Simulation summary

We ran DFT (PBEsol) on ZrCu3NaTeSeS2 in Cm and found that its incompressibility is 45 GPa.
We ran DFT (PBEsol) on SnPbSTe in P2$_{1}$/m and found that its incompressibility is 49 GPa.
When Al$_{3}$ZnPt$_{4}$ in I4/mmm is calculated with DFT (PBEsol), the incompressibility is 205 GPa.
We ran DFT (PBEsol) on Mo$_{2}$NbTa in Cmm2 and found that its incompressibility is 234 GPa.
We ran PBEsol+D3(BJ) on AgBa$_{2}$SbO$_{6}$ in I4/m and found that its incompressibility is 122 GPa.
We ran PET-OMat-S (machine-learned potential) on LaScNi2Ga2 in P-3m1 and found that its incompressibility is 86 GPa.
We ran PET-OMAD-S (machine-learned potential) on Lu$_{4}$Na$_{4}$SeS$_{7}$ in R3m and found that its incompressibility is 51 GPa.
When RhNb$_{5}$ in P2/m is calculated with r2SCAN meta-GGA, the incompressibility is 195 GPa.
When Rb$_{3}$TeF in Pm-3m is calculated with B3PW91, the incompressibility is 18 GPa.
When Mo$_{3}$Ta in Immm is calculated with DFT (PBEsol), the incompressibility is 264 GPa.
We ran DFT (PBEsol) on LaRh2Si2N in I4/mmm and found that its incompressibility is 179 GPa.
We ran SevenNet-0 (machine-learned potential) on PdRhLaSbAs in P4/nmm and found that its incompressibility is 113 GPa.
We ran SevenNet-l3i5 (machine-learned potential) on Cs2TeO2F4 in C2/m and found that its incompressibility is 13 GPa.
We ran HSE06 hybrid DFT on Sn$_{4}$AuPd in P4/mmm and found that its incompressibility is 81 GPa.
When Cr$_{3}$W$_{2}$V in P4/mmm is calculated with MACE-MPA-0 (machine-learned potential), the incompressibility is 338 GPa.
When Al$_{2}$Ga$_{3}$InP$_{6}$ in Pmm2 is calculated with GFN1-xTB (tight binding), the incompressibility is 72 GPa.